First-principles data

* MgZr2O5 (Cmcm), temperature: 600: Boltzmann equation in the hybrid HSE06 average lattice thermal conductivity at 600 K from the Boltzmann transport equation (HSE06) 4.65 W/mK, lattice thermal conductivity along the least conductive direction at 600 K (BTE, HSE06) 4.04 W/mK, ratio of largest to smallest principal lattice thermal conductivity at 600 K from the phonon Boltzmann equation at the HSE06 level 1.25, avg. phonon linewidth/frequency (600 K, BTE, HSE06) 6.22 %, relative coherence contribution to the lattice thermal conductivity at 600 K (BTE, HSE06) 15.23 %